First-principles data

Task: estimate the GGA-PBEsol result for orthorhombic AgMg2Sr (Cmcm, No. 63).
Answer: cell volume per atom 26.2 A^3/atom

Q: What does r2SCAN+D3(BJ) give for WMo3S7Te (P3m1)?
A: The cell volume per atom is 18.7 A^3/atom.

Task: estimate the GGA-PBEsol result for tetragonal BiGaIn6 (P4/mmm, No. 123) (under biaxial strain of -1.5% in the (100) plane).
Answer: cell volume per atom 25.3 A^3/atom

Q: What does PET-MAD-S 1.6 (machine-learned potential) give for monoclinic Pt4WMo (C2/m, No. 12)?
A: The cell volume per atom is 15.2 A^3/atom.

Q: What does GGA-PBEsol give for CrNi2In (Pm-3m)?
A: The cell volume per atom is 13.2 A^3/atom.

Task: estimate the r2SCAN meta-GGA result for tetragonal CuAg7 (P4/mmm, No. 123) (under biaxial strain of -2% in the (110) plane).
Answer: cell volume per atom 16.3 A^3/atom

Q: What does GGA-PBEsol give for tetragonal InAg2SbSe4 (I-4m2, No. 119) (under biaxial strain of -1% in the (001) plane)?
A: The cell volume per atom is 21.9 A^3/atom.

Q: What does r2SCAN meta-GGA give for Fe3Co4Si (I4/mmm)?
A: The cell volume per atom is 11.2 A^3/atom.